An ordered monolayer of the carboxylic acid C12H24O2 (R-COOH → RCOO* + ½ H2, R = undecyl) on bare Cu(100) surface (molecular coverage 5.26 nm⁻², 2 per periodic cell) was studied in rev-vdW-DF2 (remark: this kind of calculation missed its lab check; such tilts were far too large), where its average tail tilt angle from the surface normal equals 28.5 degrees. An ordered monolayer of the aminosilane C10H17NSi (O-H* + R-SiMe2(NMe2) → O-SiMe2R* + HNMe2, R = phenyl) on α-quartz SiO2(0001) with 9.7 geminal silanols per nm² (3.25 molecules per nm², 2 per cell) was studied in rev-vdW-DF2 (remark: this kind of calculation missed its lab check; such tilts were far too large; includes a rearrangement of the surface), where its average tail tilt angle from the surface normal equals 28.5 degrees. Within rev-vdW-DF2, an ordered monolayer of the thiol C12H23F3S (R-SH → RS* + ½ H2, R = 12,12,12-trifluorododecyl) on bare Ru(0001) (4.54 molecules per nm², 2 per cell) (remark: this kind of calculation missed its lab check; such tilts were far too large) is found to have an average tail tilt angle from the surface normal of 38 degrees. An ordered monolayer of the phosphonic acid C8H19O3P (R-PO(OH)2 → RPO3H* + H*, R = octyl, H* on a surface anion) on bare α-Al2O3(0001) (3.41 molecules per nm², 2 per cell) was studied in rev-vdW-DF2 (remark: this kind of calculation missed its lab check; such tilts were far too large; protons moved, so the layer isn't quite the equation's product; includes a rearrangement of the surface), where its average tail tilt angle from the surface normal equals 50 degrees. An ordered monolayer of the alkene C14H12 (Si-H* + R-CH=CH2 → Si-CH2CH2R*, R = biphenyl-4-yl) on 2×1 reconstruction of Si(100) with one H at each end of every dimer (molecular coverage 3.38 nm⁻², 2 per periodic cell) was studied in rev-vdW-DF2 (remark: this kind of calculation missed its lab check; such tilts were far too large), where its average tail tilt angle from the surface normal equals 44.5 degrees. Within rev-vdW-DF2, an ordered monolayer of the sulfonic acid C18H38O3S (R-SO3H → RSO3* + H*, R = octadecyl, H* on a surface anion) on (001) face of bare monoclinic HfO₂ (molecular coverage 2.53 nm⁻², 2 per periodic cell) (remark: this kind of calculation missed its lab check; such tilts were far too large; includes a rearrangement of the surface) is found to have an average tail tilt angle from the surface normal of 62 degrees. Within rev-vdW-DF2, an ordered monolayer of the amine C4H11N (R-NH2 → RNH2*, R = butyl) on bare anatase TiO2(101) (3.45 molecules per nm², 2 per cell) (remark: this kind of calculation missed its lab check; such tilts were far too large) is found to have an average tail tilt angle from the surface normal of 63 degrees. Within rev-vdW-DF2, an ordered monolayer of the amine C6H7N (R-NH2 → RNH2*, R = phenyl) on bare Co(0001) (4.76 molecules per nm², 2 per cell) (remark: this kind of calculation missed its lab check; such tilts were far too large) is found to have an average tail tilt angle from the surface normal of 29 degrees. Within rev-vdW-DF2, an ordered monolayer of the thiol C12H10S (R-SH → RS* + ½ H2, R = biphenyl-4-yl) on bare Ag(111) surface (molecular coverage 3.97 nm⁻², 2 per periodic cell) (remark: this kind of calculation missed its lab check; without the metal adatoms that real thiolates bind; such tilts were far too large) is found to have an average tail tilt angle from the surface normal of 36 degrees. Within rev-vdW-DF2, an ordered monolayer of the thiol C18H38S (R-SH → RS* + ½ H2, R = octadecyl) on bare Mo(110) surface (molecular coverage 4.09 nm⁻², 2 per periodic cell) (remark: this kind of calculation missed its lab check; such tilts were far too large) is found to have an average tail tilt angle from the surface normal of 44 degrees. Within rev-vdW-DF2, an ordered monolayer of the thiol C12H23F3S (R-SH → RS* + ½ H2, R = 12,12,12-trifluorododecyl) on bare W(110) (4.04 molecules per nm², 2 per cell) (remark: this kind of calculation missed its lab check; such tilts were far too large) is found to have an average tail tilt angle from the surface normal of 43 degrees. An ordered monolayer of the thiol C12H10S (R-SH → RS* + ½ H2, R = biphenyl-4-yl) on bare Au(111) surface (molecular coverage 4.58 nm⁻², 2 per periodic cell) was studied in rev-vdW-DF2 (remark: this kind of calculation missed its lab check; without the metal adatoms that real thiolates bind; such tilts were far too large; without the herringbone reconstruction), where its average tail tilt angle from the surface normal equals 28 degrees.